Relaxed structures from a DFT study of interstitial O near the interface of amorphous ZrO2 on amorphous Al2O3

They can include metastable forms and reference structures, such as a clean host or a free molecule. Learned potentials proposed many of the starting structures, and made any amorphous part.

A periodic cell (Al52O159Zr40), relaxed in r2SCAN:
251
Lattice="11 0 0 0 11 0 0 0 23.5601" pbc="T T T"
O 0.703 4.481 0.134
Al 3.277 7.111 0.095
Zr 0.028 6.534 0.167
Zr 4.622 2.212 0.412
Zr 1.112 9.429 0.398
O 9.604 3.07 0.502
O 7.103 7.233 0.497
O 2.308 0.113 0.591
O 3.727 5.38 0.551
Zr 8.128 1.76 0.825
O 10.12 8.258 1.077
Zr 8.055 8.885 1.079
Zr 4.488 9.952 1.061
O 1.69 7.524 1.258
O 4.384 7.738 1.432
O 8.615 10.911 1.426
O 7.44 4.955 1.593
O 0.837 1.903 1.658
O 6.324 9.792 1.758
Zr 5.353 5.744 1.874
O 4.349 1.029 1.987
O 4.998 3.625 1.992
Zr 10.994 3.766 2.144
O 10.22 5.838 2.133
O 0.77 9.77 2.416
O 6.963 1.576 2.585
Zr 2.069 0.554 2.767
O 3.352 9.834 2.756
O 1.622 4.293 3.032
Zr 10.671 7.991 3.098
O 8.502 8.914 3.129
O 6.665 6.692 3.346
Zr 3.027 7.888 3.291
Zr 8.291 5.316 3.407
O 3.97 6.093 3.394
O 9.472 3.549 3.537
Zr 7.441 10.754 3.468
Zr 5.175 2.335 3.572
O 1.321 7.011 3.869
O 3.277 1.56 4.1
O 9.088 0.725 4.212
O 6.927 3.893 4.2
O 9.381 6.934 4.418
O 6.024 9.539 4.434
O 0.967 0.725 4.468
Zr 2.61 4.969 4.601
O 4.358 3.839 4.685
Zr 7.438 7.918 4.873
Zr 8.364 2.485 5.026
O 10.903 8.9 5.01
O 6.499 1.397 5.13
O 3.44 8.297 5.281
Zr 10.425 10.788 5.521
O 1.706 3.391 5.611
O 8.439 9.675 5.625
O 7.445 5.958 5.692
Zr 5.784 4.693 5.943
Zr 2.331 1.444 5.969
Zr 4.793 9.51 6.133
O 10 5.064 6.167
O 1.505 5.88 6.16
Zr 10.796 7.094 6.197
O 4.159 0.467 6.284
O 10.03 1.989 6.299
O 4.104 5.855 6.36
O 7.555 3.405 6.708
O 6.473 8.322 6.657
O 1.306 10.912 6.788
O 4.778 3.26 7.203
Zr 0.559 4.107 7.162
Zr 5.79 1.47 7.416
O 1.155 8.159 7.393
Zr 8.392 5.197 7.541
Zr 2.944 7.011 7.502
O 9.226 7.356 7.593
Zr 7.818 9.67 7.575
O 9.947 10.418 7.567
O 7.806 0.79 7.653
O 1.524 2.383 7.927
O 5.828 10.399 7.904
O 6.353 5.312 7.953
O 3.78 8.8 7.974
Zr 9.56 1.568 8.278
O 0.179 5.97 8.343
O 9.869 3.664 8.406
Zr 0.789 9.879 8.46
O 1.569 5.529 8.555
O 3.991 1.07 8.886
Zr 5.018 4.253 9.023
O 6.184 2.482 9.206
O 4.046 6.143 9.361
O 0.022 0.729 9.537
O 8.431 9.279 9.486
Zr 4.34 10.111 9.542
O 8.569 5.583 9.568
Zr 2.24 1.823 9.768
O 3.131 3.751 9.806
O 2.224 10.456 9.833
Zr 9.531 7.418 9.878
O 0.084 8.739 10.047
O 5.808 8.527 10.137
O 8.937 2.134 10.161
O 2.253 7.42 10.412
O 0.764 3.728 10.621
Zr 9.576 4.048 10.61
Zr 2.058 5.402 10.657
O 5.886 10.991 10.66
Zr 4.495 7.305 11.041
Zr 5.657 1.926 11.099
O 5.565 4.089 11.059
O 10.675 6.072 11.122
Zr 7.326 9.612 11.175
O 3.734 1.644 11.442
O 3.717 9.156 11.444
Zr 10.194 0.853 11.481
O 8.498 7.836 11.575
Zr 1.586 8.996 11.599
O 1.308 1.454 11.746
O 8.236 0.328 11.956
O 8.232 4.463 12.136
O 3.305 5.908 12.226
O 6.185 6.595 12.188
O 10.175 2.738 12.296
Al 6.511 4.859 12.27
O 10.952 10.109 12.321
Al 0.881 3.172 12.357
Al 2.766 1.238 12.899
O 6.488 2.124 12.937
Al 10.794 6.305 12.891
Al 7.585 7.355 13.102
O 1.161 7.473 13.053
O 0.767 4.816 13.153
O 7.009 9.103 13.156
O 2.131 10.484 13.392
Al 8.123 1.345 13.524
O 2.227 2.898 13.538
O 9.13 6.31 13.686
O 4.262 0.653 13.82
Al 2.777 6.603 13.823
O 9.829 0.751 13.869
O 6.621 4.648 14.034
Al 8.405 4.557 14.132
O 3.579 8.201 14.134
Al 0.333 10.683 14.074
Al 5.636 1.541 14.407
Al 3.601 10.023 14.422
O 8.644 2.829 14.471
O 7.04 0.469 14.716
O 4.397 5.886 14.677
Al 1.559 4.075 14.834
Al 6.881 9.695 14.829
O 6.799 7.327 14.898
O 0.864 1.196 15.087
Al 10.229 2.126 15.092
Al 4.937 7.554 15.187
Al 5.417 4.634 15.308
O 1.965 5.819 15.252
O 10.846 3.846 15.444
O 5.209 9.5 15.429
O 10.833 9.637 15.403
O 5.23 2.839 15.549
O 8.245 9.178 15.828
O 3.06 10.767 15.948
O 8.431 5.206 15.96
Al 8.212 7.308 16.085
Al 2.199 1.313 16.229
O 2.399 3.175 16.171
O 9.99 7.072 16.378
O 9.642 1.22 16.505
Al 9.336 10.416 16.546
Al 10.243 5.177 16.597
Al 0.067 8.446 16.687
O 4.345 7.385 16.854
Al 2.251 6.228 16.996
O 5.859 4.887 17.063
Al 4.361 10.287 17.165
Al 5.497 2.414 17.317
O 1.633 7.899 17.34
O 5.272 0.746 17.385
O 7.243 2.836 17.53
Al 7.65 4.64 17.498
O 0.711 5.478 17.536
O 7.37 7.156 17.676
Al 8.506 1.646 17.752
O 10.354 9.681 17.819
O 8.03 10.963 17.814
O 2.471 1.523 17.938
Al 2.528 3.366 17.966
Al 5.629 7.627 18.009
O 9.57 4.342 18.088
O 3.192 5.166 18.071
O 5.569 9.355 18.204
O 2.991 10.048 18.389
O 4.398 3.152 18.586
Al 4.903 4.973 18.636
Al 2.147 8.635 18.877
Al 6.933 10.2 18.919
O 1.151 3.525 19.136
Al 0.135 5.033 19.218
O 7.608 5.094 19.242
O 9.117 2.04 19.328
Al 2.679 0.479 19.445
O 5.317 6.576 19.364
Al 10.691 10.352 19.428
Al 8.016 6.925 19.455
O 9.752 6.806 19.647
O 0.852 0.607 19.743
O 7.69 8.807 19.718
Al 8.799 3.816 19.773
O 0.685 8.958 19.839
O 1.133 6.211 20.162
O 3.053 7.894 20.167
O 6.694 0.401 20.274
Al 0.984 2.282 20.387
O 2.738 1.975 20.47
O 5.336 4.415 20.451
Al 3.967 3.189 20.576
Al 0.014 7.52 20.599
O 9.443 10.767 20.575
Al 8.252 1.26 20.723
O 10.239 4.223 20.733
O 3.738 10.605 20.761
Al 2.695 6.284 21.009
O 7.825 3.025 21.063
Al 5.708 6.058 21.184
O 7.272 6.913 21.182
O 2.974 4.498 21.346
Al 5.266 0.252 21.442
Al 7.25 8.65 21.426
Al 3.959 8.85 21.392
O 5.053 2.196 21.594
O 5.664 9.332 21.689
Al 6.363 3.438 21.853
O 4.316 6.927 21.945
O 0.421 2.381 22.09
O 0.046 8.034 22.304
Al 9.513 10.602 22.328
O 8.44 0.98 22.494
Al 10.322 3.829 22.542
O 6.353 5.045 22.611
O 8.402 9.261 22.608
O 1.939 6.323 22.656
O 9.398 5.478 22.947
O 3.11 8.902 23.05
Al 2.471 4.517 23.115
O 0.052 10.928 23.076
O 5.083 0.313 23.222
O 2.737 2.74 23.434
Al 1.244 1.494 23.486
O 6.568 2.67 23.507
Al 7.731 5.682 23.52

A periodic cell (Al52O159Zr40, charge -1, net moment 1 μB), relaxed in r2SCAN:
251
Lattice="11 0 0 0 11 0 0 0 23.5601" pbc="T T T"
O 0.724 4.5 0.097
Zr 0.041 6.535 0.175
Zr 1.107 9.457 0.342
Zr 4.61 2.23 0.443
O 2.308 0.133 0.498
O 9.61 3.084 0.487
O 3.853 5.337 0.471
O 7.033 7.173 0.535
Zr 8.103 1.811 0.797
O 9.959 8.194 1.007
Zr 7.984 8.854 1.013
Zr 4.432 9.979 1.009
O 1.425 7.592 1.433
O 4.35 7.706 1.41
O 8.528 10.933 1.378
O 0.835 1.91 1.621
O 7.461 4.906 1.599
O 6.254 9.752 1.714
Zr 5.401 5.718 1.919
O 4.335 1.006 1.985
O 4.993 3.623 2.043
O 10.225 5.776 2.096
Zr 10.995 3.772 2.154
O 0.602 9.902 2.28
O 6.945 1.635 2.569
O 3.192 9.793 2.609
Zr 2.006 0.561 2.745
O 1.652 4.284 3
Zr 10.658 8.056 2.98
O 8.478 8.946 3.089
Zr 2.958 7.837 3.206
Zr 7.403 10.777 3.325
Zr 8.335 5.312 3.424
O 3.947 6.07 3.361
O 6.676 6.65 3.362
Zr 5.156 2.333 3.637
O 9.499 3.512 3.555
O 1.247 6.973 3.963
O 3.256 1.56 4.083
O 6.991 3.943 4.261
O 9.425 6.944 4.334
O 8.95 0.606 4.357
O 0.938 0.69 4.451
O 6.119 9.671 4.456
Zr 2.67 4.904 4.586
O 4.419 3.865 4.742
Zr 7.457 7.955 4.872
O 10.993 8.953 4.857
O 3.466 8.408 5.042
Zr 8.358 2.488 5.095
O 6.42 1.547 5.199
O 1.738 3.345 5.567
Zr 10.4 10.734 5.569
O 7.555 6.021 5.752
O 8.617 9.352 5.839
Zr 0.053 7.065 5.917
Zr 2.314 1.387 5.963
Zr 5.867 4.75 6.033
Zr 4.739 9.452 6.13
O 10.203 5.109 6.172
O 1.672 5.83 6.174
O 4.154 0.435 6.283
O 10.103 1.947 6.291
O 4.214 5.924 6.455
O 6.361 8.316 6.565
O 7.784 3.483 6.755
O 1.307 10.833 6.769
O 4.873 3.248 7.224
Zr 0.712 4.089 7.189
O 1.242 8.093 7.324
Zr 5.776 1.397 7.421
O 7.809 0.782 7.537
Zr 8.536 5.346 7.595
O 9.962 10.397 7.615
Zr 2.922 6.853 7.717
Zr 7.783 9.553 7.697
O 10.04 6.968 7.85
O 1.685 2.34 7.867
O 6.438 5.242 8.009
O 3.786 8.729 7.969
O 5.84 10.341 7.954
Zr 9.529 1.597 8.224
O 8.11 7.497 8.24
O 10.04 3.724 8.435
Zr 0.795 9.79 8.434
O 1.597 5.383 8.55
O 4.005 0.96 8.878
Zr 5.115 4.182 9.06
O 6.198 2.377 9.238
O 0.091 0.78 9.428
O 4.137 6.043 9.441
Zr 4.356 10.016 9.552
Zr 2.301 1.746 9.746
O 8.582 5.465 9.691
O 8.532 9.607 9.676
O 2.223 10.364 9.828
O 3.205 3.635 9.855
Zr 9.428 7.46 9.938
O 8.962 2.128 10.144
O 0.063 8.742 10.085
O 5.856 8.485 10.181
O 2.283 7.384 10.271
Zr 2.07 5.318 10.52
Zr 9.602 4.029 10.639
O 0.743 3.676 10.698
O 5.87 10.95 10.719
O 5.663 4.033 11.099
O 10.668 6.059 11.095
Zr 4.549 7.224 11.084
Zr 5.682 1.883 11.152
Zr 10.239 0.749 11.323
Zr 7.33 9.66 11.273
O 3.764 1.57 11.444
O 3.711 9.059 11.459
O 8.447 7.851 11.647
Zr 1.592 8.924 11.566
O 1.348 1.376 11.681
O 8.321 0.324 12.095
O 8.325 4.372 12.249
O 3.267 5.902 12.199
O 6.217 6.515 12.246
Al 6.595 4.786 12.329
Al 0.863 3.066 12.387
O 10.924 10.14 12.375
O 10.219 2.412 12.467
Al 2.764 1.179 12.876
Al 10.775 6.253 12.872
O 6.516 2.09 12.986
O 1.155 7.418 13.007
O 0.643 4.717 13.199
Al 7.566 7.345 13.165
O 6.948 9.084 13.232
O 2.141 10.425 13.378
O 2.242 2.863 13.517
Al 8.159 1.251 13.656
O 9.122 6.309 13.721
O 4.257 0.617 13.812
Al 2.767 6.575 13.795
O 6.654 4.572 14.095
O 3.579 8.161 14.142
Al 0.33 10.613 14.098
Al 8.449 4.501 14.201
Al 5.609 1.524 14.41
Al 3.596 9.989 14.423
O 9.592 0.4 14.478
O 8.684 2.755 14.55
O 4.402 5.824 14.662
O 6.951 0.449 14.8
Al 1.52 4.066 14.811
O 6.779 7.286 14.945
Al 6.861 9.681 14.896
O 0.865 1.183 14.985
Al 10.245 2.095 15.211
O 1.958 5.804 15.231
Al 4.92 7.496 15.185
Al 5.414 4.58 15.331
O 0.016 9.496 15.385
O 10.84 3.835 15.5
O 5.177 9.46 15.478
O 5.218 2.772 15.618
O 8.289 9.16 15.805
O 3.084 10.803 15.942
O 8.447 5.166 15.99
O 2.369 3.163 16.144
Al 8.225 7.322 16.091
Al 2.17 1.319 16.191
Al 9.431 10.529 16.317
O 9.975 7.046 16.437
Al 10.252 5.172 16.631
Al 0.051 8.418 16.734
O 9.92 1.342 16.765
O 4.283 7.301 16.84
Al 2.287 6.234 16.977
O 5.858 4.874 17.073
Al 4.336 10.277 17.176
Al 5.536 2.352 17.38
O 1.629 7.878 17.371
Al 7.641 4.662 17.528
O 0.735 5.482 17.547
O 5.329 0.671 17.589
O 7.27 2.843 17.587
O 8.023 0.044 17.672
O 7.345 7.132 17.658
O 10.328 9.739 17.738
Al 8.591 1.686 17.796
O 2.46 1.52 17.905
Al 2.503 3.359 17.941
Al 5.595 7.583 17.971
O 9.58 4.379 18.142
O 3.18 5.129 18.059
O 5.52 9.297 18.171
O 2.961 10.052 18.383
O 4.392 3.123 18.584
Al 4.881 4.941 18.623
Al 6.85 10.319 18.75
Al 2.113 8.647 18.88
O 1.138 3.524 19.128
Al 0.141 5.036 19.222
O 7.602 5.137 19.272
O 5.271 6.555 19.331
Al 2.648 0.494 19.422
O 9.158 2.069 19.388
Al 8.022 7.006 19.409
Al 10.637 10.378 19.358
O 9.74 6.876 19.643
O 7.665 8.918 19.589
O 0.826 0.607 19.716
Al 8.79 3.851 19.802
O 0.638 8.984 19.804
O 6.678 0.433 20.23
O 1.104 6.221 20.211
O 3.014 7.918 20.183
Al 0.94 2.275 20.363
O 5.307 4.415 20.436
O 2.702 1.985 20.456
Al 3.931 3.197 20.567
Al -0.001 7.559 20.606
O 9.424 10.777 20.561
Al 8.23 1.274 20.712
O 10.237 4.257 20.748
O 3.712 10.64 20.742
O 7.791 3.033 21.048
Al 2.682 6.301 21.011
Al 5.772 6.07 21.101
O 7.256 7.034 21.095
O 2.947 4.521 21.339
Al 7.234 8.772 21.288
Al 3.952 8.905 21.347
Al 5.25 0.298 21.414
O 5.027 2.213 21.578
O 5.643 9.387 21.649
Al 6.333 3.458 21.825
O 4.38 6.934 21.877
O 0.408 2.387 22.073
O 0.098 8.064 22.312
Al 9.481 10.62 22.311
O 8.414 1.003 22.48
Al 10.335 3.851 22.537
O 6.444 5.079 22.514
O 8.349 9.283 22.56
O 2.024 6.382 22.729
O 9.404 5.5 22.944
O 3.146 8.876 23.034
Al 2.496 4.53 23.116
O 0.02 10.936 23.052
O 5.082 0.348 23.203
O 2.739 2.757 23.427
Al 1.245 1.513 23.452
O 6.535 2.72 23.494
Al 7.747 5.657 23.544
Al 3.527 7.067 23.505

A periodic cell (Al52O159Zr40, charge -1, net moment 1 μB), relaxed in r2SCAN:
251
Lattice="11 0 0 0 11 0 0 0 23.5601" pbc="T T T"
O 0.684 4.51 0.121
Zr 0.002 6.569 0.132
Al 3.269 7.13 0.065
Zr 4.598 2.248 0.416
Zr 1.099 9.465 0.381
O 9.582 3.094 0.499
O 3.712 5.398 0.523
O 7.093 7.252 0.53
O 2.284 0.155 0.566
Zr 8.112 1.774 0.812
O 10.1 8.301 1.023
Zr 8.036 8.936 1.023
Zr 4.485 9.977 1.04
O 1.657 7.539 1.256
O 4.367 7.755 1.404
O 8.61 10.94 1.417
O 7.401 4.968 1.606
O 0.83 1.944 1.65
O 6.316 9.821 1.738
Zr 5.322 5.789 1.887
O 4.328 1.058 1.981
O 4.971 3.656 2.004
Zr 10.987 3.816 2.144
O 10.216 5.88 2.096
O 0.754 9.789 2.399
O 6.942 1.584 2.583
O 3.314 9.857 2.686
Zr 2.074 0.593 2.753
O 1.595 4.323 3.073
Zr 10.61 8.025 3.052
O 8.492 8.918 3.089
Zr 2.938 7.917 3.235
Zr 8.25 5.315 3.426
O 3.902 6.125 3.369
O 6.612 6.699 3.366
O 9.454 3.578 3.514
Zr 7.447 10.761 3.492
Zr 5.188 2.373 3.579
O 1.224 7.041 3.932
O 3.292 1.594 4.097
O 9.112 0.769 4.161
O 6.904 3.88 4.21
O 9.352 6.939 4.369
O 6.019 9.537 4.418
O 0.985 0.744 4.46
Zr 2.624 4.996 4.632
O 4.364 3.885 4.708
Zr 7.443 7.925 4.862
Zr 8.369 2.506 5.026
O 10.835 8.937 4.977
O 3.405 8.402 5.12
O 6.525 1.403 5.151
Zr 10.409 10.831 5.502
O 1.744 3.404 5.632
O 7.461 5.923 5.645
O 8.365 9.789 5.561
Zr 2.356 1.442 5.965
Zr 5.779 4.726 5.999
O 10.086 5.044 6.076
Zr 10.843 7.099 6.082
Zr 4.759 9.441 6.116
O 1.535 5.888 6.215
O 4.173 0.421 6.258
O 10.027 1.932 6.308
O 4.108 5.9 6.441
O 6.462 8.286 6.617
O 7.673 3.432 6.715
O 1.323 10.906 6.77
O 4.819 3.221 7.223
Zr 0.661 4.151 7.204
O 8.968 7.526 7.266
Zr 5.796 1.399 7.42
O 1.17 8.136 7.373
Zr 8.503 5.266 7.482
Zr 7.838 9.631 7.54
O 9.95 10.388 7.538
O 7.817 0.771 7.719
Zr 2.854 6.871 7.733
O 1.601 2.375 7.91
O 5.857 10.33 7.887
O 6.401 5.257 7.964
O 3.808 8.708 7.987
O 10.449 6.374 8.187
Zr 9.557 1.592 8.274
O 9.917 3.72 8.398
Zr 0.814 9.854 8.409
O 1.723 5.276 8.572
O 4.053 0.962 8.836
Zr 5.102 4.183 9.056
O 6.227 2.41 9.212
O 4.185 6.042 9.446
O 0.053 0.71 9.454
O 8.452 9.243 9.482
Zr 4.404 9.997 9.536
O 8.444 5.598 9.606
Zr 2.36 1.742 9.714
O 2.267 10.375 9.799
Zr 9.531 7.439 9.864
O 3.2 3.616 9.95
O 0.082 8.761 10.062
O 2.249 7.331 10.219
O 5.886 8.459 10.195
O 9.064 2.171 10.254
Zr 9.538 4.166 10.534
Zr 2.036 5.311 10.578
O 6.008 10.935 10.608
O 0.614 3.671 10.729
Zr 5.753 1.848 11.129
O 5.698 4.003 11.094
O 10.643 6.045 11.081
Zr 4.597 7.176 11.079
Zr 7.394 9.574 11.213
Zr 10.319 0.795 11.405
O 3.856 1.472 11.417
O 3.731 9.015 11.393
Zr 1.623 8.919 11.537
O 1.433 1.424 11.609
O 8.567 7.822 11.632
O 8.399 0.25 12.071
O 8.371 4.306 12.222
O 3.312 5.879 12.184
O 6.294 6.481 12.22
Al 6.636 4.749 12.324
O 10.982 10.142 12.347
Al 0.899 3.056 12.405
Al 2.824 1.161 12.85
O 10.43 2.183 12.887
Al 10.793 6.24 12.867
O 1.196 7.375 12.913
O 6.551 2.002 12.976
O 0.735 4.732 13.143
Al 7.644 7.305 13.133
O 6.998 9.047 13.168
O 2.203 10.425 13.306
O 2.279 2.828 13.528
Al 8.166 1.131 13.669
O 9.152 6.243 13.705
O 4.288 0.597 13.819
Al 2.779 6.56 13.77
O 6.68 4.535 14.083
O 3.601 8.137 14.096
Al 0.377 10.521 14.114
Al 8.474 4.426 14.232
Al 5.643 1.485 14.421
Al 3.605 9.969 14.411
O 8.619 2.663 14.545
O 9.583 0.233 14.558
O 4.44 5.804 14.643
O 6.955 0.36 14.806
Al 1.533 4.059 14.803
O 6.816 7.322 14.928
Al 6.862 9.578 14.863
O 0.867 1.077 15.031
Al 10.265 2.054 15.063
O 0.348 9.156 15.124
O 1.986 5.791 15.209
Al 4.92 7.478 15.174
Al 5.436 4.553 15.328
O 10.8 3.851 15.39
O 5.179 9.415 15.452
O 5.244 2.741 15.629
O 8.278 9.168 15.859
O 3.118 10.795 15.934
O 8.436 5.13 15.99
O 2.33 3.139 16.145
Al 8.222 7.341 16.132
Al 2.171 1.288 16.2
Al 9.252 10.648 16.377
O 9.959 7.036 16.454
Al 10.239 5.153 16.606
Al 0.09 8.412 16.62
O 9.85 1.442 16.699
O 4.268 7.28 16.824
Al 2.292 6.219 16.965
O 5.845 4.881 17.072
Al 4.329 10.269 17.184
Al 5.535 2.336 17.405
O 1.619 7.839 17.374
Al 7.624 4.682 17.541
O 0.743 5.42 17.494
O 5.365 0.643 17.628
O 7.246 2.867 17.624
O 10.406 9.836 17.552
O 8.039 0.106 17.743
O 7.312 7.115 17.666
Al 8.611 1.781 17.817
O 2.504 1.511 17.907
Al 2.495 3.35 17.938
Al 5.56 7.571 17.976
O 9.573 4.386 18.145
O 3.18 5.107 18.05
O 5.511 9.285 18.153
O 2.949 10.044 18.374
O 4.403 3.116 18.605
Al 4.878 4.935 18.639
Al 6.801 10.355 18.759
Al 2.09 8.638 18.86
O 1.132 3.5 19.126
Al 0.15 5.013 19.19
O 7.583 5.144 19.28
O 5.227 6.56 19.346
Al 10.626 10.401 19.258
Al 2.651 0.484 19.428
O 9.166 2.114 19.417
Al 7.968 7.011 19.433
O 7.611 8.93 19.599
O 0.823 0.61 19.686
O 9.68 6.899 19.65
O 0.577 8.987 19.714
Al 8.785 3.892 19.831
O 1.095 6.248 20.12
O 2.977 7.947 20.19
O 6.664 0.455 20.253
Al 0.937 2.263 20.372
O 2.697 1.976 20.467
O 5.3 4.429 20.463
O 9.428 10.788 20.497
Al 3.923 3.198 20.577
Al 10.973 7.569 20.558
Al 8.227 1.293 20.721
O 3.714 10.635 20.738
O 10.242 4.294 20.757
Al 2.654 6.315 20.988
O 7.796 3.064 21.084
O 7.196 7.033 21.117
Al 5.687 6.099 21.16
O 2.928 4.525 21.32
Al 7.216 8.776 21.312
Al 5.237 0.295 21.429
Al 3.929 8.888 21.384
O 5.018 2.228 21.601
O 5.626 9.391 21.687
Al 6.327 3.48 21.852
O 4.288 6.958 21.924
O 0.39 2.397 22.078
Al 9.524 10.611 22.246
O 0.051 8.08 22.263
O 8.449 0.991 22.474
Al 10.305 3.854 22.544
O 8.375 9.297 22.543
O 6.366 5.102 22.579
O 1.915 6.352 22.64
O 9.368 5.51 22.949
O 3.087 8.929 23.042
O 0.039 10.945 23.041
Al 2.447 4.545 23.094
O 5.063 0.355 23.213
O 2.715 2.773 23.417
Al 1.224 1.528 23.475
O 6.543 2.707 23.506
Al 7.713 5.702 23.551
